DFT results

According to rev-vdW-DF2, adsorbed cyclo[CH2CH2CH2CH2CH2CH] on the Ru/Si-terminated CsCl-type RuSi(110) surface has a q_Bader(ads) of -0.51 e, a work function shift on adsorption at 1 adsorbate per 0.97 nm² of -0.91 eV and a largest harmonic frequency of the adsorbed species of 2966 cm⁻¹.
According to rev-vdW-DF2, adsorbed SiClOC(CH3)(CHC(CH3)(O)) on CoSi2(111) with Si termination has a q_Bader(ads) of -1.17 e, a work function shift on adsorption at 1 adsorbate per 1.12 nm² of -0.41 eV and a largest harmonic frequency of the adsorbed species of 3037 cm⁻¹.
At the r2SCAN+rVV10 level, the SiHCl3 adsorption complex on clean Ni(111) (coverage 1.20 per nm², intact) (remark: at best metastable, as a reacted form is lower in r2SCAN+rVV10) shows a total Bader charge summed over the adsorbate atoms, net of nuclear charge of -0.03 e, a ΔWF on adsorption of -0.92 eV and an absolute Hirshfeld spin moment of the adsorbate of 0.03 Bohr magnetons.
At the rev-vdW-DF2 level, Ir(cyclo[CCHCHCHCH])(cod) adsorbed on Ir(211) (cod: 1,5-cyclooctadiene) (remark: some starts fell apart, so it may be short-lived) shows a q_Bader(ads) of -0.17 e, a work function shift on adsorption at 1 adsorbate per 1.82 nm² of -0.91 eV and a largest harmonic frequency of the adsorbed species of 3105 cm⁻¹.
According to r2SCAN+rVV10, ZrCp(NMe2)3 adsorbed on bare RuAl(110) (coverage 1.00 per nm², intact) has a total Bader charge summed over the adsorbate atoms, net of nuclear charge of -0.29 e and a ΔWF on adsorption of -1.52 eV.
At the rev-vdW-DF2 level, SiIOCH(CH2N(CH3)2)(CH3) on the Ni-terminated δ-Ni2Si(100) surface (b < a < c) shows a q_Bader(ads) of 0.31 e, a work function shift on adsorption at 1 adsorbate per 1.05 nm² of -0.99 eV and a largest harmonic frequency of the adsorbed species of 3046 cm⁻¹.
At the r2SCAN+rVV10 level, the CO/α-Al2O3(0001) adsorption system, bare surface (coverage 0.73 per nm², intact) shows a total Bader charge summed over the adsorbate atoms, net of nuclear charge of -0.02 e and a vacuum-level change caused by the adsorbate of -0.37 eV.
According to rev-vdW-DF2, Ru(dmpd)2 adsorbed on Ru(0001) precovered with 5.0 H per nm² (1.59 nm² cell, dmpd: 2,4-dimethylpentadienyl) (remark: the search may have missed a lower arrangement of the layer) has a q_Bader(ads) of 0.19 e, an adsorption-induced work function shift Δφ of -1.52 eV and a largest harmonic frequency of the adsorbed species of 3130 cm⁻¹.